Computed values

Pt2Ga3, (0001) film, about 10 Å thick, with Ge for the outermost Ga / r2SCAN / density of electronic states g(E) within roughly 0.2 eV on either side of the Fermi level 0.468 states/eV per atom
Ge1 Si3 (P3m1) / HSE06 / calculated maximum gap around the Fermi energy 0.959 eV / calculated electronic gap between occupied and empty levels 0.959 eV